Computed values

1. monoclinic InGaZnO₄ (indium gallium zinc oxide) (P2/m), F interstitial (Fᵢ), Ga and Zn ordered in rows, charge 0, spin 1/2, about Cs symmetry, nucleus: Ga with 5 O at 1.90 to 2.00 Å, 2.0 Å from the atom with the most spin: HSE06 (remark: the isotropic part lacks core polarization) principal ⁶⁹Ga hyperfine value (smallest in size) -113 MHz, principal ⁶⁹Ga hyperfine value (middle in size) -116 MHz, principal ⁶⁹Ga hyperfine value (largest in size) -123 MHz